When a Ga atom (neighbours O at 1.82, 1.85, 1.88 and 1.88 Å; nearest metal Zn at 2.81 Å) in amorphous In-Ga-Zn oxide (In:Ga:Zn = 1:4:1) (defect-free, quenched sample 6) is calculated with r²SCAN ΔSCF (remark: not checked against measurements; a learned potential made the glass), the core-level Ga 2p binding-energy shift (relative to its element's mean in the defect-free film) is -0.14 eV.
When the reaction SiH₄* + F* → SiH₃* + HF* on Si-terminated NbSi₂(101̄2) precovered with 16.3 F per nm² (periodic surface cell of 1.53 square nanometres) is calculated with rev-vdW-DF2 (remark: this method missed its lab check on clean surfaces' barriers; the surface itself rearranges; the layer rearranges into a higher form than its reference, and a lower one may exist; the layer has a lower arrangement that the search missed; may include a further rebuilding of the surface; only an estimate, as no saddle converged), the reverse activation barrier from the separately adsorbed products is 1.44 eV.
We ran HSE06 on a near-interface Si dangling bond with three Si back-bonds at HfO₂/Si(001) (0.7 Å into the Si from interface 2, the lower (001) face of Si against HfO2, total charge 0, reaction: Si• + H2S → Si-SH + H) (remark: one path at one site in one model; the released atom ends up bonded, not free; the reactants have a lower arrangement; not checked against measurements) and found that its reaction energy (final less initial state) is -0.70 eV.
When the band of the rock of CH3 bonded to Si (mixed with the antisymmetric Si-C stretch of CH3 bonded to Si; the lower in wavenumber of 2 such; 2 modes per cell) at the reacting site after the step Si-H* + SiMe3(NMe2) → Si-SiMe3* + HNMe2 on Si(111), with one H on each top Si atom (1.2 nm² cell) is calculated with rev-vdW-DF2 (remark: the product may have lower forms), the harmonic wavenumber (intensity-weighted mean) is 732 cm-1.
We ran r²SCAN on an O atom (bonded to 3 In at 2.12 to 2.17 Å) in glassy In₂O₃ (pristine structure from quench run 6) (remark: such values missed their lab check; a learned potential made the glass) and found that its quadrupole coupling C_Q of ¹⁷O is 4.91 MHz and its field-gradient asymmetry η is 0.70.
We ran transition-state theory on RPBE with r²SCAN+rVV10's prefactor on Hf/Ir(100) (single adatom) (remark: the same calculation in r2SCAN+rVV10 missed its lab check on barriers) and found that its rate per path of hopping in the easiest direction (25 °C) is 1.8e-08 s⁻¹, its rate per path of hopping in the easiest direction (100 °C) is 0.00020 s⁻¹, its rate per path of hopping in the easiest direction (250 °C) is 7.7 s⁻¹ and its rate per path of hopping in the easiest direction (400 °C) is 2700 s⁻¹.
We ran ωB97M-V//ωB97X-D3(BJ) on gaseous Ti(NMe2)3(SMe) (name: tris(dimethylamido)(methanethiolato)titanium) and found that its S 3p share of the orbital emptied by vertical ionization is 66 %, its N 2p share of the orbital emptied by vertical ionization is 20 %, its H 1s share of the orbital emptied by vertical ionization is 8 % and its root-mean-square radius of the orbital emptied by vertical ionization is 2.2 Å.
When the (Si_As + Liᵢ) complex in GaAs (gallium arsenide) (charge 0, C3v symmetry, atom: the defect's Li, with 1 Si, 3 As and 6 Ga as neighbours) is calculated with r²SCAN, the single-atom (Einstein) wavenumber (stiffest axis, with all other atoms held) is 377 cm-1, the single-atom (Einstein) wavenumber (middle axis, with all other atoms held) is 360 cm-1 and the single-atom (Einstein) wavenumber (softest axis, with all other atoms held) is 358 cm-1.